{"formula": "P on the Al sublattice at the Σ7 (321)[-111] symmetric tilt GB of CsCl-ordered RuAl", "case": "on an Al site at a distance of 2.2 Å from the grain boundary plane, 1 solute atom per 1.00 nm² of boundary", "xc": "r²SCAN", "remark": "not checked against measurements", "segregation energy relative to a substitutional site in bulk RuAl (negative = favorable segregation) [eV]": -0.27}
{"formula": "Mn occupying Ru sites at the coincidence-lattice interface of RuAl(110) against N-terminated TiN(111)", "case": "area per solute 1.64 nm², supercell with 13:21 surface cells, rotation angle 11.3°, in-plane strains in TiN of 1.7% and -1.2%", "xc": "RPBE", "remark": "not checked against measurements; an idealized interface, with no sites tried inside the TiN", "segregation energy at the most stable site, relative to a substitutional site in bulk RuAl (negative = favorable segregation) [eV]": -0.68}
{"formula": "Si occupying Ru sites at the coincidence-lattice interface of RuAl(110) against Ta-terminated TaN(0001) (WC structure)", "case": "substituting on the most open Ru site, one solute atom per 1.51 nm², matched at 6:10 surface cells, rotated by 24.7°, TaN strained by 1.6% and -0.5%", "xc": "r²SCAN", "remark": "not checked against measurements; an idealized interface, with no sites tried inside the TaN; a lower, rearranged form isn't counted", "segregation energy relative to a substitutional site in bulk RuAl (negative = favorable segregation) [eV]": -0.16}
{"formula": "Mn substituting for Al at the metastable form of the coincidence interface of RuAl(110) with O-terminated α-quartz SiO2(0001)", "case": "area per solute 1.26 nm², supercell with 10:6 surface cells, rotation angle 0°, in-plane strains in SiO2 of 1.1% and -1%", "xc": "r²SCAN", "remark": "not checked against measurements; an idealized interface, with no sites tried inside the SiO2; the partner has distorted; the clean interface may be only metastable; the host has moments that may be an artifact; the interface was relaxed in a higher electronic state", "segregation energy at the most stable site, relative to a substitutional site in bulk RuAl (negative = favorable segregation) [eV]": 0.08}
{"formula": "S substituting for Ru at the coincidence interface of RuAl(110) with Si-terminated 3C-SiC(111)", "case": "area per solute 1.64 nm², supercell with 13:20 surface cells, rotation angle 16.1°, in-plane strains in SiC of 0.8% and -1.3%", "xc": "GGA-PBEsol", "remark": "not checked against measurements; an idealized interface, with no sites tried inside the SiC", "segregation energy at the most stable site, relative to a substitutional site in bulk RuAl (negative = favorable segregation) [eV]": -1.21}